{"formula": "VSSe", "sg": "Cm", "case": "spins ferromagnetic", "xc": "vdW-DF2", "DOS within ~0.4 eV of EF [states/eV per atom]": 0.397, "spin polarization P close to the Fermi level [%]": -47.34, "highest spin moment of any atom [μB]": 1.073}
{"formula": "manganese phosphide Mn3P", "sg": "I-4, tetragonal", "case": "uniaxial [001] strain of -1.6%", "xc": "HSE", "DOS within ~0.4 eV of EF [states/eV per atom]": 0.302, "spin polarization P close to the Fermi level [%]": -16.44, "highest spin moment of any atom [μB]": 3.298}
{"formula": "Nb2Cu3Al", "sg": "P63/mmc", "xc": "MACE-MPA-0 (machine-learned potential)", "volume per atom [Å³/atom]": 14}
{"formula": "Hg3SnSe2Te2", "sg": "P4mm, tetragonal", "xc": "GGA-PBEsol", "DOS within ~0.2 eV of EF [states/eV per atom]": 0.391}
{"formula": "AgMgPS2O2", "sg": "C2", "xc": "SG4", "remark": "without LO-TO splitting", "highest-frequency Γ mode without LO–TO splitting [cm-1]": 1028}
{"formula": "vanadium ruthenium germanide V5RuGe2", "sg": "P-4m2, tetragonal", "xc": "r2SCAN+SOC", "formation energy from the elements [eV/atom]": -0.5}
{"formula": "Mg2GeSe4", "sg": "Fd-3m, cubic", "case": "biaxial ε∥ = -0.75%, (001) plane", "xc": "r²SCAN", "energy relative to the unstrained structure [meV per atom]": 0.725, "mean in-plane normal stress in the tension-positive convention [GPa]": -0.656}
{"formula": "Co6Sn5Al", "sg": "Cmmm", "xc": "GGA-PBEsol", "compression modulus [GPa]": 144}